Relaxed structures from a DFT study of Lu on Hf's site next to Y on Hf's site in HfO2 (P21/c)

They can include metastable forms and reference structures, such as a clean host or a free molecule. Learned potentials proposed many of the starting structures, and made any amorphous part.

A periodic cell (Hf46LuO96Y), relaxed in HSE06:
144
Lattice="-4.2463 10.3485 -5.2284 4.2463 10.3485 5.2284 11.134 -5.1742 -5.2284" pbc="T T T"
Y 7.729 7.628 -9.006
O 6.179 6.414 -7.928
O 6.609 3.801 -7.816
O 6.63 9.162 -7.694
O 8.516 1.701 -7.052
O 3.399 6.888 -7.042
Hf 5.061 2.77 -6.769
Hf 0.005 7.984 -6.757
Hf 5.128 7.964 -6.746
Hf 7.317 0.211 -6.323
Lu 7.22 5.223 -6.349
Hf 2.216 5.394 -6.323
Hf 2.212 10.566 -6.319
Hf 7.337 10.593 -6.317
O 8.509 6.98 -6.144
O 8.993 -0.896 -6.018
O 3.924 4.301 -6.017
O 9.136 4.279 -5.997
O -1.182 9.455 -6.022
O 3.917 9.468 -6.023
O 9.102 9.552 -6.026
O 10.848 -3.878 -5.418
O 5.753 11.705 -5.358
O 5.742 1.308 -5.347
O 10.903 1.359 -5.347
O 0.646 6.505 -5.349
O 10.997 6.512 -5.326
O 0.64 11.678 -5.33
O 10.914 11.69 -5.332
O 5.754 6.537 -5.226
O 6.172 3.795 -5.075
O 1.139 9.016 -5.119
O 6.238 9.065 -5.112
O 8.392 6.464 -4.788
O 8.077 0.926 -4.447
O 2.942 6.051 -4.424
O -2.177 11.126 -4.378
O 2.956 11.247 -4.444
O 8.077 11.263 -4.437
Hf 9.911 4.926 -4.18
Hf 4.648 10.15 -4.154
Hf 9.763 -0.185 -4.145
Hf 4.644 4.97 -4.117
Hf -0.457 10.131 -4.135
Hf 9.776 10.156 -4.132
Hf 9.792 15.307 -4.149
Hf 6.876 2.376 -3.69
Hf 12.053 2.359 -3.699
Hf 12.058 7.539 -3.686
Hf 1.773 7.555 -3.702
Hf 6.828 7.631 -3.693
Hf 1.772 12.728 -3.691
Hf 6.871 12.731 -3.716
Hf 12.021 12.713 -3.706
O 8.61 -1.7 -3.406
O 3.467 3.477 -3.374
O 8.546 3.614 -3.405
O -1.628 8.608 -3.415
O 3.492 8.643 -3.402
O 8.556 8.724 -3.375
O 3.482 13.834 -3.402
O 8.545 13.843 -3.403
O -1.552 13.779 -3.245
O 10.466 6.422 -2.752
O 5.323 1.26 -2.723
O 10.441 1.303 -2.748
O 0.219 6.422 -2.734
O 5.314 6.443 -2.687
O 0.193 11.618 -2.695
O 5.315 11.595 -2.734
O 10.439 11.575 -2.722
O 5.337 16.783 -2.74
O 5.809 -1.249 -2.506
O 0.691 3.914 -2.514
O 5.78 3.924 -2.474
O 10.936 3.918 -2.519
O 0.689 9.091 -2.496
O 5.809 9.074 -2.503
O 10.913 9.067 -2.5
O 0.764 14.284 -2.454
O 5.798 14.269 -2.504
O 7.723 6.737 -2.012
O 2.516 1.697 -1.799
O 7.657 1.709 -1.841
O 12.771 1.724 -1.821
O 2.521 6.879 -1.803
O 12.771 6.877 -1.824
O 7.625 12.028 -1.834
O 2.539 12.052 -1.827
O 2.547 17.22 -1.836
Hf 9.355 7.965 -1.556
Hf -0.902 2.811 -1.536
Hf 4.217 2.798 -1.505
Hf 9.35 2.829 -1.544
Hf -0.895 7.966 -1.541
Hf 4.221 7.96 -1.509
Hf 4.243 13.155 -1.527
Hf -0.77 13.223 -1.423
Hf 1.338 0.199 -1.062
Hf 1.321 5.385 -1.088
Hf 6.453 5.387 -1.088
Hf 11.586 5.392 -1.089
Hf 1.373 10.561 -1.095
Hf 6.452 10.552 -1.079
Hf 1.373 15.769 -1.07
O 8.138 4.265 -0.765
O 13.28 4.276 -0.793
O 8.132 9.398 -0.772
O 3.072 9.474 -0.796
O 3.065 14.639 -0.785
O 3.006 4.245 -0.726
O 4.883 6.494 -0.094
O 10.009 6.505 -0.135
O 4.898 11.674 -0.121
O 0.154 3.929 0.029
O 5.352 3.849 0.138
O 10.473 3.858 0.096
O 0.306 9.03 0.135
O 5.373 9.009 0.115
O 10.478 9.015 0.11
O 0.26 14.211 0.142
O 5.38 14.184 0.109
O 0.234 19.362 0.098
O 7.239 6.114 0.739
O 2.068 6.013 0.821
O 12.325 6.061 0.785
O 2.122 11.23 0.803
O 7.216 11.235 0.783
O 2.103 16.399 0.799
Hf 3.786 4.934 1.135
Hf 8.915 4.967 1.079
Hf 3.812 10.136 1.098
Hf 8.916 10.121 1.085
Hf 3.817 15.306 1.084
Hf 6.019 7.551 1.531
Hf 11.153 7.551 1.52
Hf 6.019 12.715 1.533
O 2.632 8.631 1.814
O 7.725 8.654 1.836
O 2.614 13.827 1.822
O 4.455 6.429 2.514
O 4.462 11.608 2.483
O 4.936 9.09 2.735
Hf 3.36 7.98 3.706

A periodic cell (Hf46LuO96Y, charge -2), relaxed in HSE06:
144
Lattice="-4.2463 10.3485 -5.2284 4.2463 10.3485 5.2284 11.134 -5.1742 -5.2284" pbc="T T T"
Hf 7.791 7.55 -8.926
O 6.249 6.395 -8.054
O 6.641 3.824 -7.783
O 6.766 9.158 -7.801
O 3.279 6.857 -7.082
O 8.55 6.974 -7.066
O 8.528 1.713 -7.047
Hf 5.104 2.796 -6.753
Hf -0.007 7.972 -6.762
Y 5.136 7.931 -6.74
Hf 7.347 0.212 -6.32
Hf 2.197 5.379 -6.32
Lu 7.355 5.353 -6.313
Hf 2.217 10.57 -6.297
Hf 7.332 10.556 -6.318
O 9.08 -0.855 -6.063
O 3.921 4.301 -6.027
O 9.166 4.266 -5.99
O -1.188 9.474 -6.031
O 9.082 9.508 -6.037
O 3.906 9.564 -5.988
O 10.909 -3.848 -5.382
O 5.758 1.293 -5.353
O 10.906 1.332 -5.342
O 0.632 6.503 -5.342
O 10.917 6.516 -5.335
O 0.629 11.69 -5.335
O 5.768 11.697 -5.34
O 10.902 11.692 -5.335
O 5.773 6.466 -5.187
O 6.187 3.764 -5.088
O 1.117 9.012 -5.112
O 6.31 9.076 -5.051
O 8.089 0.892 -4.442
O 2.941 6.034 -4.421
O -2.161 11.216 -4.437
O 2.933 11.237 -4.388
O 8.104 11.254 -4.435
O 8.167 6.094 -4.343
Hf 9.805 -0.228 -4.144
Hf 4.692 4.969 -4.138
Hf 9.808 4.958 -4.135
Hf -0.454 10.131 -4.142
Hf 4.67 10.135 -4.148
Hf 9.797 10.133 -4.14
Hf 9.812 15.297 -4.143
Hf 6.896 2.362 -3.701
Hf 12.029 2.368 -3.698
Hf 1.781 7.541 -3.704
Hf 6.903 7.53 -3.69
Hf 12.029 7.548 -3.699
Hf 1.759 12.729 -3.691
Hf 6.896 12.722 -3.708
Hf 12.017 12.725 -3.693
O 8.572 -1.676 -3.506
O -1.589 13.807 -3.451
O 3.484 3.453 -3.409
O 8.61 3.465 -3.405
O -1.635 8.634 -3.414
O 3.497 8.623 -3.416
O 8.625 8.658 -3.394
O 3.486 13.808 -3.414
O 8.575 13.834 -3.406
O 5.319 1.264 -2.735
O 10.434 1.28 -2.727
O 0.215 6.415 -2.735
O 5.314 6.428 -2.666
O 10.479 6.436 -2.71
O 0.205 11.598 -2.722
O 5.32 11.611 -2.728
O 10.454 11.573 -2.723
O 5.248 16.776 -2.745
O 5.792 -1.245 -2.504
O 0.689 3.915 -2.51
O 5.803 3.927 -2.49
O 10.936 3.92 -2.496
O 0.687 9.089 -2.503
O 5.792 9.094 -2.477
O 10.952 9.08 -2.496
O 0.695 14.282 -2.496
O 5.794 14.266 -2.504
O 2.517 1.715 -1.812
O 7.622 1.74 -1.796
O 12.771 1.715 -1.816
O 2.508 6.899 -1.805
O 7.634 6.905 -1.778
O 12.786 6.885 -1.815
O 7.634 12.049 -1.821
O 2.504 12.078 -1.794
O 2.501 17.251 -1.8
Hf -0.881 2.802 -1.533
Hf 4.235 2.807 -1.532
Hf 9.355 2.807 -1.529
Hf -0.874 7.97 -1.522
Hf 4.236 7.976 -1.52
Hf 9.363 7.98 -1.526
Hf 4.228 13.145 -1.53
Hf -0.899 13.156 -1.535
Hf 1.338 0.215 -1.09
Hf 1.335 5.384 -1.089
Hf 6.452 5.397 -1.077
Hf 11.591 5.394 -1.084
Hf 1.33 10.559 -1.079
Hf 6.455 10.558 -1.09
Hf 1.332 15.741 -1.076
O 3.063 4.317 -0.814
O 8.173 4.313 -0.802
O 13.304 4.293 -0.812
O 3.065 9.492 -0.808
O 8.165 9.469 -0.793
O 3.057 14.66 -0.81
O 4.88 6.518 -0.091
O 10.011 6.502 -0.114
O 4.888 11.673 -0.121
O 0.247 3.839 0.081
O 5.366 3.849 0.115
O 10.485 3.85 0.111
O 0.317 9.012 0.127
O 5.365 9.017 0.124
O 10.476 9.014 0.1
O 0.247 14.202 0.125
O 5.35 14.173 0.114
O 0.25 19.368 0.098
O 2.078 6.046 0.799
O 7.182 6.04 0.816
O 12.332 6.047 0.785
O 2.085 11.221 0.808
O 7.2 11.221 0.799
O 2.078 16.385 0.809
Hf 3.8 4.968 1.088
Hf 8.91 4.962 1.087
Hf 3.795 10.134 1.086
Hf 8.923 10.133 1.083
Hf 3.794 15.305 1.084
Hf 11.149 7.542 1.523
Hf 6.016 7.551 1.538
Hf 6.026 12.721 1.524
O 2.625 8.627 1.809
O 7.726 8.64 1.814
O 2.625 13.798 1.799
O 4.442 6.433 2.512
O 4.459 11.603 2.485
O 4.926 9.095 2.727
Hf 3.353 7.975 3.7

A periodic cell (Hf46LuO96Y), relaxed in DD-r2SCAN (22% exact exchange):
144
Lattice="-4.2408 10.328 -5.2028 4.2408 10.328 5.2028 11.0645 -5.164 -5.2028" pbc="T T T"
Y 7.664 7.611 -8.959
O 6.114 6.399 -7.883
O 6.558 3.796 -7.781
O 6.578 9.145 -7.657
O 8.436 1.722 -6.997
O 3.344 6.894 -6.989
Hf 5.018 2.762 -6.734
Hf 5.08 7.945 -6.71
Hf -0.016 7.965 -6.721
Hf 7.258 0.209 -6.291
Lu 7.169 5.214 -6.322
Hf 2.182 5.379 -6.291
Hf 2.179 10.541 -6.287
Hf 7.279 10.568 -6.285
O 8.427 6.99 -6.09
O 8.943 -0.873 -6.008
O 3.899 4.311 -6.004
O 9.091 4.297 -5.994
O -1.179 9.461 -6.012
O 3.89 9.467 -6.008
O 9.05 9.548 -6.014
O 10.769 -3.872 -5.385
O 5.687 1.307 -5.314
O 10.825 1.357 -5.314
O 0.618 6.493 -5.315
O 10.919 6.5 -5.296
O 0.612 11.657 -5.298
O 5.699 11.682 -5.325
O 10.835 11.668 -5.3
O 5.703 6.523 -5.199
O 6.132 3.786 -5.055
O 1.122 8.995 -5.097
O 6.194 9.044 -5.088
O 8.322 6.431 -4.748
O 8.009 0.905 -4.408
O 2.898 6.018 -4.383
O 2.911 11.203 -4.402
O 8.008 11.219 -4.398
O -2.199 11.075 -4.332
Hf 9.851 4.919 -4.162
Hf 9.703 -0.183 -4.123
Hf 4.609 4.961 -4.096
Hf -0.467 10.113 -4.112
Hf 4.613 10.131 -4.13
Hf 9.717 10.139 -4.112
Hf 9.731 15.279 -4.127
Hf 6.825 2.374 -3.672
Hf 11.979 2.356 -3.681
Hf 1.75 7.542 -3.683
Hf 11.984 7.526 -3.667
Hf 6.783 7.615 -3.677
Hf 1.749 12.705 -3.672
Hf 6.822 12.708 -3.696
Hf 11.949 12.69 -3.688
O 8.569 -1.717 -3.407
O 3.453 3.448 -3.374
O 8.499 3.596 -3.404
O -1.611 8.561 -3.422
O 3.477 8.604 -3.402
O 8.515 8.688 -3.375
O 3.466 13.786 -3.399
O 8.505 13.794 -3.403
O -1.541 13.732 -3.243
O 5.279 1.255 -2.703
O 10.372 1.298 -2.729
O 0.201 6.406 -2.714
O 5.273 6.427 -2.67
O 10.398 6.405 -2.734
O 0.177 11.592 -2.676
O 5.271 11.57 -2.714
O 10.37 11.551 -2.703
O 5.293 16.748 -2.719
O 5.777 -1.245 -2.498
O 0.684 3.909 -2.505
O 5.748 3.917 -2.465
O 10.878 3.911 -2.512
O 0.683 9.074 -2.488
O 5.775 9.059 -2.491
O 10.857 9.051 -2.493
O 5.767 14.242 -2.495
O 0.756 14.256 -2.445
O 7.667 6.736 -1.985
O 2.479 1.716 -1.766
O 7.598 1.723 -1.815
O 12.685 1.741 -1.793
O 2.486 6.887 -1.774
O 12.684 6.884 -1.795
O 2.503 12.049 -1.796
O 7.566 12.023 -1.805
O 2.509 17.209 -1.802
Hf -0.904 2.801 -1.527
Hf 4.191 2.788 -1.496
Hf 9.298 2.82 -1.534
Hf -0.895 7.946 -1.534
Hf 4.195 7.941 -1.499
Hf 9.305 7.946 -1.547
Hf 4.217 13.125 -1.517
Hf -0.773 13.191 -1.417
Hf 1.323 0.194 -1.057
Hf 1.308 5.37 -1.082
Hf 6.413 5.372 -1.08
Hf 11.522 5.377 -1.084
Hf 1.359 10.536 -1.09
Hf 6.412 10.528 -1.072
Hf 1.358 15.732 -1.062
O 8.106 4.272 -0.773
O 13.224 4.287 -0.808
O 8.098 9.395 -0.782
O 3.069 9.477 -0.811
O 3.061 14.631 -0.798
O 3.001 4.257 -0.739
O 4.849 6.482 -0.088
O 9.95 6.493 -0.128
O 4.864 11.651 -0.113
O 0.155 3.919 0.025
O 5.33 3.838 0.135
O 10.427 3.847 0.092
O 0.307 9.007 0.129
O 5.35 8.986 0.113
O 10.431 8.995 0.106
O 0.262 14.179 0.137
O 5.359 14.152 0.105
O 0.236 19.318 0.093
O 2.041 5.978 0.838
O 12.249 6.028 0.8
O 7.188 6.082 0.757
O 2.093 11.182 0.821
O 7.164 11.191 0.801
O 2.074 16.338 0.819
Hf 3.77 4.928 1.131
Hf 8.874 4.959 1.077
Hf 3.795 10.118 1.094
Hf 8.874 10.103 1.083
Hf 3.801 15.278 1.081
Hf 5.989 7.538 1.527
Hf 11.098 7.539 1.513
Hf 5.989 12.692 1.527
O 2.637 8.589 1.786
O 7.704 8.615 1.813
O 2.621 13.773 1.794
O 4.432 6.412 2.508
O 4.438 11.581 2.478
O 4.922 9.074 2.718
Hf 3.352 7.959 3.689

A periodic cell (Hf46LuO96Y, charge -2), relaxed in DD-r2SCAN (22% exact exchange):
144
Lattice="-4.2408 10.328 -5.2028 4.2408 10.328 5.2028 11.0645 -5.164 -5.2028" pbc="T T T"
Hf 7.726 7.536 -8.883
O 6.19 6.377 -8.009
O 6.717 9.143 -7.769
O 6.593 3.818 -7.748
O 8.451 1.731 -6.993
O 3.218 6.872 -7.024
O 8.467 6.984 -7.008
Hf 5.062 2.787 -6.72
Y 5.091 7.912 -6.706
Hf -0.025 7.951 -6.729
Hf 7.291 0.208 -6.289
Lu 7.298 5.339 -6.283
Hf 2.165 5.364 -6.29
Hf 2.185 10.544 -6.268
Hf 7.277 10.531 -6.287
O 9.035 -0.831 -6.054
O 3.9 4.314 -6.018
O 9.124 4.286 -5.985
O -1.184 9.476 -6.022
O 9.037 9.511 -6.027
O 3.889 9.574 -5.981
O 10.834 -3.84 -5.35
O 5.708 1.293 -5.321
O 10.83 1.329 -5.311
O 0.606 6.491 -5.31
O 10.842 6.503 -5.304
O 0.603 11.668 -5.304
O 5.718 11.675 -5.307
O 10.827 11.67 -5.303
O 5.726 6.453 -5.158
O 6.149 3.754 -5.068
O 1.103 8.99 -5.094
O 6.271 9.055 -5.03
O 8.021 0.866 -4.4
O 2.897 5.997 -4.379
O -2.178 11.17 -4.395
O 8.037 11.21 -4.394
O 8.096 6.054 -4.299
O 2.887 11.187 -4.345
Hf 9.748 -0.225 -4.124
Hf 9.75 4.95 -4.116
Hf 4.657 4.96 -4.117
Hf -0.462 10.112 -4.121
Hf 4.636 10.117 -4.127
Hf 9.739 10.115 -4.12
Hf 9.754 15.268 -4.123
Hf 6.85 2.36 -3.683
Hf 11.958 2.365 -3.679
Hf 1.759 7.527 -3.687
Hf 6.856 7.517 -3.672
Hf 11.958 7.535 -3.681
Hf 1.738 12.705 -3.674
Hf 6.849 12.699 -3.689
Hf 11.948 12.701 -3.676
O 8.537 -1.699 -3.514
O -1.576 13.753 -3.455
O 3.472 3.422 -3.412
O 8.574 3.433 -3.41
O -1.619 8.591 -3.419
O 3.486 8.581 -3.422
O 8.588 8.617 -3.397
O 3.473 13.756 -3.418
O 8.539 13.782 -3.409
O 5.279 1.258 -2.715
O 10.37 1.273 -2.707
O 0.2 6.399 -2.716
O 10.413 6.42 -2.693
O 10.389 11.548 -2.704
O 0.188 11.571 -2.703
O 5.279 11.584 -2.709
O 5.207 16.736 -2.727
O 5.274 6.411 -2.649
O 5.762 -1.241 -2.498
O 0.684 3.909 -2.503
O 5.773 3.92 -2.484
O 10.882 3.913 -2.489
O 0.683 9.072 -2.498
O 5.762 9.076 -2.47
O 10.897 9.064 -2.49
O 5.765 14.238 -2.497
O 0.69 14.254 -2.49
O 2.483 1.733 -1.783
O 12.688 1.732 -1.788
O 7.562 1.76 -1.766
O 2.475 6.906 -1.778
O 12.702 6.893 -1.785
O 7.575 12.046 -1.791
O 2.47 12.075 -1.765
O 2.468 17.237 -1.772
O 7.575 6.914 -1.749
Hf -0.881 2.792 -1.524
Hf 4.211 2.797 -1.524
Hf 9.306 2.797 -1.522
Hf -0.873 7.95 -1.515
Hf 4.211 7.955 -1.513
Hf 9.314 7.959 -1.518
Hf -0.898 13.124 -1.526
Hf 4.204 13.114 -1.522
Hf 1.326 0.21 -1.085
Hf 1.324 5.369 -1.085
Hf 6.415 5.381 -1.073
Hf 11.529 5.379 -1.079
Hf 1.318 10.533 -1.075
Hf 6.418 10.533 -1.085
Hf 1.321 15.705 -1.072
O 3.061 4.329 -0.83
O 8.146 4.326 -0.819
O 13.252 4.305 -0.828
O 3.062 9.494 -0.825
O 8.138 9.471 -0.809
O 3.055 14.652 -0.826
O 4.849 6.505 -0.086
O 9.954 6.49 -0.109
O 4.857 11.651 -0.115
O 0.252 3.827 0.076
O 5.346 3.837 0.109
O 10.44 3.839 0.105
O 0.321 8.987 0.121
O 5.345 8.995 0.118
O 10.432 8.994 0.094
O 5.33 14.142 0.108
O 0.253 14.169 0.118
O 0.256 19.325 0.092
O 2.055 6.01 0.814
O 7.133 6.004 0.831
O 12.257 6.01 0.802
O 2.061 11.174 0.824
O 7.151 11.174 0.815
O 2.054 16.328 0.825
Hf 3.786 4.959 1.083
Hf 8.871 4.953 1.081
Hf 3.781 10.116 1.081
Hf 8.883 10.115 1.078
Hf 3.78 15.276 1.08
Hf 5.989 7.537 1.529
Hf 11.096 7.529 1.514
Hf 5.999 12.697 1.517
O 2.633 8.585 1.781
O 7.708 8.599 1.785
O 2.632 13.746 1.77
O 4.422 6.415 2.504
O 4.437 11.576 2.478
O 4.916 9.078 2.708
Hf 3.349 7.955 3.683

A periodic cell (Hf46LuO96Y), relaxed in r2SCAN:
144
Lattice="-4.2421 10.3633 -5.2226 4.2421 10.3633 5.2226 11.0983 -5.1817 -5.2226" pbc="T T T"
Y 7.692 7.632 -8.991
O 6.137 6.417 -7.912
O 6.592 3.809 -7.806
O 6.608 9.176 -7.683
O 8.469 1.727 -7.022
O 3.364 6.918 -7.013
Hf 5.042 2.777 -6.758
Hf -0.003 7.997 -6.745
Hf 5.104 7.976 -6.733
Hf 7.284 0.214 -6.318
Lu 7.189 5.236 -6.342
Hf 2.195 5.403 -6.317
Hf 2.192 10.582 -6.313
Hf 7.304 10.61 -6.31
O 8.447 7.021 -6.117
O 8.972 -0.875 -6.034
O 3.917 4.327 -6.029
O 9.117 4.313 -6.023
O -1.174 9.494 -6.038
O 3.907 9.5 -6.034
O 9.079 9.583 -6.04
O 10.799 -3.884 -5.408
O 5.707 1.314 -5.336
O 10.855 1.362 -5.337
O 0.624 6.516 -5.338
O 10.948 6.522 -5.319
O 0.619 11.697 -5.32
O 5.717 11.724 -5.347
O 10.865 11.709 -5.323
O 5.717 6.548 -5.221
O 6.159 3.802 -5.072
O 1.137 9.025 -5.115
O 6.219 9.077 -5.105
O 8.345 6.442 -4.749
O 8.036 0.907 -4.422
O 2.912 6.038 -4.396
O -2.193 11.114 -4.351
O 2.927 11.242 -4.416
O 8.035 11.258 -4.413
Hf 9.882 4.93 -4.177
Hf 9.733 -0.188 -4.137
Hf 4.627 4.974 -4.11
Hf -0.461 10.144 -4.127
Hf 4.63 10.161 -4.144
Hf 9.747 10.168 -4.126
Hf 9.762 15.326 -4.141
Hf 6.845 2.377 -3.687
Hf 12.011 2.359 -3.696
Hf 12.016 7.546 -3.683
Hf 1.757 7.563 -3.698
Hf 6.8 7.638 -3.692
Hf 1.756 12.744 -3.687
Hf 6.842 12.746 -3.712
Hf 11.981 12.729 -3.704
O 8.594 -1.725 -3.423
O 3.465 3.459 -3.39
O 8.524 3.605 -3.421
O -1.61 8.589 -3.439
O 3.488 8.633 -3.418
O 8.539 8.718 -3.391
O 3.478 13.832 -3.416
O 8.53 13.841 -3.419
O -1.542 13.78 -3.255
O 5.292 1.259 -2.716
O 10.397 1.301 -2.742
O 0.203 6.427 -2.726
O 5.285 6.448 -2.683
O 10.422 6.426 -2.747
O 0.178 11.631 -2.689
O 5.285 11.608 -2.726
O 10.395 11.59 -2.716
O 5.306 16.804 -2.732
O 5.799 -1.249 -2.505
O 0.694 3.922 -2.512
O 5.769 3.931 -2.472
O 10.912 3.923 -2.518
O 0.692 9.106 -2.496
O 5.796 9.09 -2.499
O 10.89 9.082 -2.5
O 0.765 14.305 -2.451
O 5.788 14.292 -2.502
O 7.688 6.762 -1.988
O 2.49 1.722 -1.772
O 7.62 1.73 -1.819
O 12.719 1.747 -1.798
O 2.496 6.91 -1.778
O 12.718 6.908 -1.799
O 2.514 12.09 -1.8
O 7.589 12.065 -1.809
O 2.52 17.269 -1.807
Hf 9.331 7.979 -1.552
Hf -0.902 2.815 -1.532
Hf 4.205 2.803 -1.5
Hf 9.325 2.834 -1.539
Hf -0.894 7.979 -1.538
Hf 4.208 7.973 -1.503
Hf 4.232 13.175 -1.521
Hf -0.772 13.24 -1.419
Hf 1.327 0.199 -1.063
Hf 1.31 5.393 -1.088
Hf 6.428 5.395 -1.086
Hf 11.548 5.4 -1.09
Hf 1.362 10.577 -1.097
Hf 6.427 10.569 -1.078
Hf 1.362 15.792 -1.068
O 8.125 4.288 -0.78
O 13.254 4.302 -0.813
O 8.118 9.429 -0.788
O 3.076 9.51 -0.816
O 3.068 14.682 -0.804
O 3.009 4.273 -0.744
O 4.857 6.505 -0.09
O 9.97 6.517 -0.131
O 4.872 11.692 -0.116
O 0.159 3.932 0.028
O 5.346 3.851 0.139
O 10.454 3.86 0.095
O 0.311 9.036 0.13
O 5.366 9.017 0.115
O 10.459 9.026 0.108
O 0.266 14.227 0.141
O 5.375 14.2 0.107
O 0.241 19.385 0.096
O 2.047 5.999 0.843
O 12.278 6.048 0.806
O 7.204 6.1 0.764
O 2.098 11.22 0.826
O 7.181 11.229 0.806
O 2.079 16.393 0.824
Hf 3.778 4.94 1.138
Hf 8.895 4.97 1.082
Hf 3.804 10.147 1.1
Hf 8.895 10.133 1.088
Hf 3.809 15.325 1.087
Hf 5.999 7.559 1.53
Hf 11.119 7.559 1.517
Hf 5.999 12.73 1.531
O 2.639 8.618 1.79
O 7.718 8.644 1.816
O 2.623 13.819 1.798
O 4.435 6.434 2.515
O 4.441 11.62 2.486
O 4.933 9.105 2.731
Hf 3.356 7.992 3.705

A periodic cell (Hf46LuO96Y, charge -2), relaxed in r2SCAN:
144
Lattice="-4.2421 10.3633 -5.2226 4.2421 10.3633 5.2226 11.0983 -5.1817 -5.2226" pbc="T T T"
Hf 7.757 7.556 -8.918
O 6.215 6.396 -8.04
O 6.626 3.833 -7.773
O 6.75 9.175 -7.797
O 3.24 6.894 -7.05
O 8.484 1.737 -7.017
O 8.498 7.006 -7.032
Hf -0.012 7.983 -6.753
Hf 5.086 2.801 -6.743
Y 5.118 7.944 -6.731
Hf 7.316 0.214 -6.315
Hf 2.178 5.387 -6.316
Lu 7.323 5.361 -6.307
Hf 2.199 10.586 -6.293
Hf 7.302 10.572 -6.313
O 9.063 -0.835 -6.079
O 9.065 9.544 -6.052
O 3.917 4.329 -6.043
O 9.149 4.301 -6.01
O -1.179 9.508 -6.047
O 3.905 9.606 -6.005
O 10.864 -3.852 -5.371
O 5.727 1.298 -5.343
O 10.86 1.334 -5.333
O 0.612 6.514 -5.332
O 10.871 6.526 -5.326
O 0.609 11.709 -5.326
O 5.737 11.716 -5.33
O 10.857 11.711 -5.325
O 5.745 6.473 -5.181
O 6.177 3.768 -5.086
O 1.118 9.02 -5.111
O 6.297 9.085 -5.048
O 8.049 0.869 -4.415
O 2.914 6.019 -4.394
O -2.174 11.208 -4.41
O 2.902 11.227 -4.359
O 8.065 11.248 -4.409
O 8.122 6.075 -4.316
Hf 9.779 -0.23 -4.139
Hf 4.676 4.973 -4.131
Hf 9.779 4.962 -4.13
Hf -0.454 10.142 -4.136
Hf 4.654 10.147 -4.142
Hf 9.77 10.144 -4.134
Hf 9.784 15.315 -4.136
Hf 6.87 2.363 -3.699
Hf 11.989 2.368 -3.695
Hf 1.767 7.547 -3.702
Hf 6.876 7.538 -3.687
Hf 11.989 7.556 -3.697
Hf 1.745 12.744 -3.689
Hf 6.869 12.737 -3.705
Hf 11.979 12.74 -3.691
O 8.561 -1.705 -3.529
O -1.576 13.8 -3.469
O 3.484 3.434 -3.427
O 8.597 3.445 -3.425
O -1.619 8.621 -3.434
O 3.498 8.61 -3.437
O 8.612 8.646 -3.412
O 3.484 13.804 -3.432
O 8.563 13.83 -3.424
O 5.292 1.262 -2.728
O 10.394 1.277 -2.72
O 0.201 6.42 -2.729
O 5.286 6.433 -2.662
O 10.438 6.442 -2.705
O 0.189 11.61 -2.715
O 5.292 11.623 -2.722
O 10.414 11.587 -2.717
O 5.22 16.792 -2.74
O 5.783 -1.245 -2.506
O 0.694 3.922 -2.51
O 5.794 3.935 -2.492
O 10.914 3.927 -2.497
O 0.693 9.104 -2.505
O 5.783 9.108 -2.478
O 10.93 9.096 -2.497
O 0.699 14.304 -2.497
O 5.786 14.287 -2.504
O 2.494 1.739 -1.788
O 12.722 1.739 -1.793
O 7.584 1.767 -1.771
O 2.486 6.929 -1.783
O 7.597 6.936 -1.755
O 12.736 6.916 -1.79
O 2.481 12.115 -1.77
O 7.598 12.088 -1.797
O 2.479 17.296 -1.777
Hf -0.878 2.806 -1.529
Hf 4.224 2.811 -1.529
Hf 9.332 2.812 -1.526
Hf -0.871 7.983 -1.519
Hf 4.225 7.988 -1.517
Hf 9.339 7.992 -1.522
Hf -0.898 13.174 -1.53
Hf 4.217 13.164 -1.526
Hf 1.33 0.216 -1.091
Hf 1.327 5.392 -1.09
Hf 6.43 5.405 -1.078
Hf 11.556 5.402 -1.085
Hf 1.321 10.574 -1.08
Hf 6.432 10.574 -1.091
Hf 1.324 15.763 -1.077
O 3.067 4.343 -0.834
O 8.164 4.341 -0.824
O 13.282 4.32 -0.833
O 3.067 9.526 -0.829
O 8.156 9.504 -0.815
O 3.061 14.701 -0.83
O 4.856 6.528 -0.088
O 9.974 6.514 -0.111
O 4.864 11.691 -0.118
O 0.257 3.84 0.079
O 5.362 3.85 0.111
O 10.468 3.851 0.107
O 0.324 9.017 0.122
O 5.36 9.025 0.12
O 10.459 9.024 0.097
O 0.256 14.217 0.121
O 5.345 14.189 0.11
O 0.26 19.392 0.095
O 2.06 6.03 0.819
O 7.15 6.026 0.835
O 12.287 6.031 0.807
O 2.066 11.213 0.829
O 7.168 11.212 0.82
O 2.059 16.384 0.83
Hf 3.794 4.971 1.089
Hf 8.891 4.964 1.087
Hf 3.789 10.145 1.086
Hf 8.904 10.145 1.084
Hf 3.788 15.323 1.086
Hf 11.118 7.549 1.518
Hf 5.998 7.558 1.534
Hf 6.009 12.735 1.521
O 2.634 8.615 1.786
O 7.721 8.629 1.79
O 2.633 13.793 1.776
O 4.424 6.437 2.512
O 4.439 11.615 2.486
O 4.926 9.109 2.721
Hf 3.352 7.987 3.699
